First-principles data

Within DFT (PBEsol), PtCo3Fe2 (#99) (remark: doubtful: it relaxed to a cell whose proportions differ from the given one's by over 8%) is found to have a D(E) averaged from about 0.2 eV below to about 0.2 eV above E_F of 0.903 states/eV per atom, a spin polarization near E_F of -62.17 %, a Hill shear modulus of 91.12 GPa, a Young's modulus (Voigt–Reuss–Hill average) of 241.1 GPa, a C11 of 336.9 GPa and a C12 of 143.7 GPa. Sn2OFBr (Cmme) (+1.8% shear strain between [010] and [001]) was studied in DFT (PBEsol), where its energy difference ΔE with respect to the unstrained lattice equals 0.287 meV atom⁻¹ and its shear stress τ equals 0.267 GPa.